DFT results

Calculations on C on B's site in BN (F-43m) (charge +1) with GGA-PBEsol yield a radial distance R of the 4 nearest N atoms from C of 1.50 angstrom and a force constant k of the C–N stretch (4 nearest N atoms) of 8.6 eV/Å².